DFT results

AlBP2 (Cm) | vdW-DF2 | alloy formation enthalpy from the P63mc parent compounds BP and AlP 163.5 meV/atom